DFT results

formula	symmetry	method	electron effective mass [m_0]
C₆H₄BrClO	P2₁/c	r2SCAN+rVV10	4.10
gamma-BiBO	-	r2SCAN	2.90
Nd₃Ti₃O₈Se₂	P2₁/m	r2SCAN+U	2.60
PbFePuO6	P-31c	r2SCAN+U	7.70